Crystal	Space group	Case	experiment	Functional	Remark	Result
Mg₂Si₂As₃P (301̄)	C2	top layer As, then Mg₂Si₂AsP	-	r²SCAN	-	occupied surface-state energy relative to the VBM 0.16 eV; E_CBM − ESS (lowest unoccupied surface state) 0.45 eV; mean tensile surface stress (τ11 + τ22)/2 0.5 N/m
tephroite (manganese orthosilicate)	-	(110) surface plane, top layer 2 O, then SiO, from the bulk band edges	-	HSE06	-	ionization potential (IP) 7.0 eV
pyrite-type tin dioxide (110)	-	top layer O, then Sn₂O₂, from the bulk band edges	SnO2 (P42/mnm): electron affinity 4.8 eV	HSE06	-	E_vac − E_CBM 5.7 eV
Y₂ZnS₄ (100)	Pnma	top layer Y, then 2 S	-	r²SCAN	-	occupied surface-state energy relative to the VBM 0.37 eV; mean tensile surface stress (τ11 + τ22)/2 -2.5 N/m
Heusler Rh₂MnSn	-	neutral Rh vacancy, Rh-rich	-	r²SCAN	-	energy of formation with atoms fixed at their unrelaxed positions 1.23 eV; ΔM_tot -2.5 μB
Cs₃Cr₂Cl₉ (0001)	P6₃/mmc	top layer Cs, then 3 Cl	-	r²SCAN+U+rVV10	-	sphere-integrated magnetic moment of the topmost chromium atoms 2.68 μB
SrCa₃O₄	Pm3̄m	Ca vacancy	-	r²SCAN with HSE06 band edges	-	PL FWHM (300 K, electron capture, initial charge -1) 0.54 eV
Ba7TeSe5	Cmcm	(010) surface, ending in half a plane of Ba over 2 Ba and Te and, on the other side, ending in half a plane of Ba over 2 Ba and 2 Se	-	r²SCAN+rVV10	-	mean surface energy γ 0.80 J/m^2; mean tensile surface stress averaged over in-plane directions -0.3 N/m
calcite-type ScBO3	R-3c	O vacancy	-	r²SCAN with HSE06 band edges	-	(+1/+2) level relative to the valence band maximum 3.59 eV; (+1/+2) level's depth below the conduction band minimum 2.71 eV; (0/+1) level relative to the valence band maximum 3.60 eV; (0/+1) level's depth below the conduction band minimum 2.69 eV; (−1/0) level relative to the valence band maximum 5.67 eV; (−1/0) level's depth below the conduction band minimum 0.63 eV
bixbyite indium oxide	Ia3̄	Li interstitial, in the growth that favours it most	-	r²SCAN with HSE06 band edges	-	formation energy for EF in the middle of the band gap -0.76 eV
Ba₄In₂Te₂S₅ (001)	P4/mbm	top layer a half-occupied layer of Te, then In	-	r²SCAN+rVV10	-	surface energy 0.8 J/m^2
NiCu₃ (110)	Cmmm	top layer 2 Cu, then NiCu	-	r²SCAN	-	vacuum work function 4.9 eV
Gd3CdAlS7	P63	(10-10) surface, ending in half a plane of Cd over S	-	r²SCAN	-	E_CBM − ESS (lowest unoccupied surface state) 0.13 eV; mean tensile surface stress (τ11 + τ22)/2 0.1 N/m
Rb₃Ac₂BiS₆	C2/m	Ac-on-Rb antisite, site 4g at 0 0.33 0	-	r²SCAN+rVV10 with HSE06 band edges	further charges may be stable	zero-phonon line for hole capture in charge state +1 2.39 eV; relaxation energy for hole capture in charge state +1 0.97 eV; mean phonon energy ħω for hole capture at q = +1 19 meV; lower bound on the Huang–Rhys factor S for hole capture in charge state +1 49.9; crossing-point barrier for nonradiative multiphonon hole capture by the center in charge state +1 0.53 eV; vertical emission energy for radiative hole capture by the +1 state 1.43 eV
Ca₂PO₃N (010)	Pnma	top layer O, then Ca₂PON, from the bulk band edges	-	r²SCAN	-	ionization potential (IP) 5.5 eV
CsSbF₄ (cesium tetrafluoroantimonate(III))	Pbam	(110) surface plane, top layer Cs, then F	-	r²SCAN	-	occupied surface-state energy relative to the VBM 0.13 eV; mean tensile surface stress (τ11 + τ22)/2 -0.1 N/m
CdS (cadmium sulfide)	P6₃mc	F atom occupying a S lattice site, site 2b at 1/3 2/3 0.44	-	r²SCAN+rVV10 with HSE06 band edges	further charges may be stable	(−1/+1) level relative to the valence band maximum 2.01 eV; (−1/+1) level's depth below the conduction band minimum 0.17 eV
orthorhombic GeS2	Fdd2	(011) surface, ending in S over GeS and Ge and, on the other side, ending in S over 2 S	-	r²SCAN+rVV10	-	mean surface energy γ 0.29 J/m^2; mean tensile surface stress averaged over in-plane directions -0.1 N/m
boron oxide-II	-	S atom occupying an O lattice site, site 4a at 0 0.25 0.93	-	DD-RSH-CAM	-	(−4/−2) level relative to the valence band maximum 10.15 eV; (−4/−2) level's depth below the conduction band minimum 2.81 eV
Sc2(SeO3)(SeO4)(TeO3)	P21/c	(10-1) surface, ending in half a plane of O over O, O, half a plane of O, 2 O, SeTe, O, Sc2O2, Se2O2, Sc2O2, O, SeTe, 2 O and 2 O, from the bulk band edges	-	r²SCAN	-	ionization potential (IP) 7.8 eV
Lu₂Ge₂O₇ (lutetium pyrogermanate)	P1̄	Ge interstitial, in the growth that favours it most	-	r²SCAN with HSE06 band edges	-	defect formation energy at the valence band maximum (q = -2) 12.95 eV
TbRhSn	P-62m	neutral Tb vacancy, Tb-rich	-	r²SCAN	-	energy of formation with atoms fixed at their unrelaxed positions 4.24 eV; change in the non-4f part of the net moment 0.0 μB
Ge₃SiO₈	P3₂21	-	-	r²SCAN	-	shortest Si–O distance 1.62 Å; shortest Ge–O distance 1.73 Å
NbS₄ (111̄)	C2/c	top layer 3 S, then S, from the bulk band edges	-	HSE06	-	ionization potential (IP) 5.1 eV